{"compound": "K2AgAuTe2 (11-20) surface", "space_group": "P-6m2, hexagonal", "system": "9.4 Å thin film", "method": "PBEsol", "electron affinity [eV]": 2.85}
{"compound": "tetragonal lithium lutetium fluoride (101) surface", "system": "9.2 Å thin film", "method": "r2SCAN+SOC", "electron affinity [eV]": 1.27}
{"compound": "NbMoSi", "space_group": "Pnma, orthorhombic", "system": "V_Si^{0} defect, relative to the pure elements, supercell of 24 atoms", "method": "HSE06", "remark": "doubtful: it includes the strain energy of another functional's geometry", "formation energy [eV]": 3.37}
{"compound": "zirconium(IV) nitride", "space_group": "R-3m, rhombohedral", "system": "C_N defect (3-fold site), 1 out of 28", "method": "r2SCAN", "lattice constant a [Å]": 3.433, "lattice constant c [Å]": 25.41, "mean distance from the doped site to its 3 nearest neighbours [Å]": 2.277, "change in volume per atom [%]": 0.238}
{"compound": "Hf2AlN MAX phase", "system": "N_i^{0} defect, cell size N_atoms = 32", "method": "PBEsol", "density of states within about 0.4 eV of the Fermi level [states/eV per atom]": 0.355}
{"compound": "AuCu3-type YSn3 (111) surface", "system": "5.4 Å thin film", "method": "LDA", "remark": "doubtful", "work function [eV]": 4.19}
{"compound": "Te4O9", "space_group": "R-3, rhombohedral", "system": "Fe_Te defect (6-fold site), 1 out of 8", "method": "PBEsol+DMFT", "largest lasting moment of a d shell in the paramagnet [μB]": 2.968, "largest instantaneous moment of a d shell [μB]": 3.225}
{"compound": "Cs2LiMnH6", "space_group": "P-3", "system": "neutral He interstitial, 30-atom cell, from the pure elements", "method": "LAK", "remark": "doubtful: it includes the strain energy of another functional's geometry", "formation energy [eV]": 0.40}
{"compound": "zirconium monosulfide (100) surface", "space_group": "P4/nmm, tetragonal", "system": "5.4 Å thin film", "method": "r2SCAN+SOC", "surface energy [J/m2]": 1.36}
{"compound": "AuSnSb2", "space_group": "I-42d, tetragonal", "method": "r2SCAN", "density of states within about 0.4 eV of the Fermi level [states/eV per atom]": 0.433}
{"compound": "Ca8Ga2Si", "space_group": "C2/m, monoclinic", "method": "r2SCAN", "shortest distance between two atoms [Å]": 3.048}
{"compound": "Ti3GeO8", "space_group": "Cmmm, orthorhombic", "system": "V_Ti^{0} defect (site 2 of 2), cell size N_atoms = 24", "method": "r2SCAN", "mean outward shift of the defect site's first shell of neighbours [Å]": 0.148, "largest shift of a host atom [Å]": 0.204}